| Formula | Symmetry | Method | Remark | Result |
|---|---|---|---|---|
| C12H13ClN2O3 | P21 | r²SCAN+rVV10 shifted to the HSE06 gap | - | refractive index at long wavelengths 1.74; electronic permittivity 3.01; refractive index at 589 nm 1.77; birefringence at long wavelengths 0.352; birefringence at 589 nm 0.396; Abbe number 25 |
| Sr2Pd2Ge | C2/c | r2SCAN meta-GGA | - | states at the Fermi level 0.59 per eV per atom |
| SmRh2Sn4 | Pnma | r2SCAN meta-GGA | - | mean Bader basin volume (Sm) 19.1 Å³; mean Bader basin volume (Rh) 21.1 Å³; mean Bader basin volume (Sn) 21.7 Å³ |
| SrCa2AgN | P4/mmm | r²SCAN+rVV10 | metallic, and in good metals electrons carry most of the heat | bulk over shear modulus 1.81; longitudinal sound speed 4.67 km/s; transverse sound speed 2.64 km/s; mean sound speed 2.93 km/s; Debye temperature 301 K; minimum lattice thermal conductivity 0.66 W/(m K) |
| AcAlIO6 | P312 | r2SCAN meta-GGA | - | field gradient Vzz (Al) 0.14 ×10²¹ V/m²; field gradient's asymmetry (Al) 0.00; quadrupole coupling size (Al) 0.479 MHz; highest NQR line (Al) 0.144 MHz; field gradient Vzz (Ac) -27.3 ×10²¹ V/m²; field gradient's asymmetry (Ac) 0.00 |
| ScHf3Pt2 | Pmc2_1 | r2SCAN meta-GGA | - | plasma frequency 2.61 eV; rms Fermi velocity 3.32 ×10⁵ m/s; resistivity times mean free path 26.3 ×10⁻¹⁶ Ω m²; lowest plasma frequency 2.08 eV; highest plasma frequency 3.32 eV; resistivity times mean free path along best axis 15.8 ×10⁻¹⁶ Ω m² |
| C12H15NO6 | P2_1 | HSE06 hybrid DFT | - | calculated least direct gap 4.22 eV; calculated band gap with spin-orbit coupling 4.23 eV |
| NaSc(CN2)2 | Pbcn | HSE06 hybrid DFT | - | calculated least direct gap 4.50 eV; calculated band gap with spin-orbit coupling 4.41 eV |
| VMoIrSi | F-43m | r2SCAN meta-GGA | - | plasma frequency 2.72 eV; rms Fermi velocity 4.00 ×10⁵ m/s; resistivity times mean free path 28.5 ×10⁻¹⁶ Ω m² |
| Ta2Co2Rh | P4/mbm | r2SCAN meta-GGA | - | mean interband ε2 from 800 to 2500 nm 39 |
| Ni2IBr3 | P-3m1 | r²SCAN+U+rVV10 | - | distance to the next valence band of its spin 0.00 eV |
| Ba2RhHfO6 | Fm-3m | r2SCAN meta-GGA | - | states at the Fermi level per eV per atom of its element (Ba 5d) 0.059; states at the Fermi level per eV per atom of its element (Rh 4d) 2.13; states at the Fermi level per eV per atom of its element (Hf 5d) 0.030; states at the Fermi level per eV per atom of its element (O 2p) 0.29 |
| Y6In2Al | P-62m | r2SCAN meta-GGA | - | electrons per atom (filled shells, Al 3p) 2.6; band centre from the Fermi level (filled shells, Al 3p) -1.49 eV |
| SrMgAuZn2 | Imm2 | r2SCAN meta-GGA | - | colour CIELAB (L*) 88; colour CIELAB (a*) 5; colour CIELAB (b*) 10; colour CIELAB (C*) 12 |
| Rh6Ga5 | Immm | r2SCAN meta-GGA | - | absorption of a small sphere in water (400 to 700 nm) 17 μm²/μm³; absorption of a small sphere in water (700 to 1350 nm) 7.5 μm²/μm³ |
| Sc2H2BrCl3 | P3m1 | r²SCAN+rVV10 shifted to the HSE06 gap | - | refractive index at 589 nm (across c) 2.29; refractive index at 589 nm (along c) 2.10 |